When Ir4Ni (R-3m) is calculated with HISS, the electronic density of states near the Fermi level (within about 0.4 eV) is 0.638 states/eV per atom.